| compound | space group | functional | ΔH<sub>f</sub> [eV atom⁻¹] |
|---|---|---|---|
| Ca6PdAg3 | P21/m | r2SCAN | -0.29 |
| Tl<sub>2</sub>PbMnO<sub>6</sub> | R3 | r2SCAN | -1.16 |